{"compound": "CaBi", "space_group": "Pm-3m", "method": "r2SCAN", "formation energy from the elements [eV atom⁻¹]": -0.8}
{"compound": "monoclinic sodium hexafluorohafnate(IV)", "space_group": "C2/c", "method": "r2SCAN", "formation energy from the elements [eV atom⁻¹]": -3.6}
{"compound": "hexagonal YMgTl", "space_group": "P-62m", "method": "r2SCAN+rVV10", "formation energy from the elements [eV atom⁻¹]": -0.5}
{"compound": "hexagonal Cu3AlSn", "space_group": "P-6m2", "method": "PBEsol", "formation energy from the elements [eV atom⁻¹]": -0.1}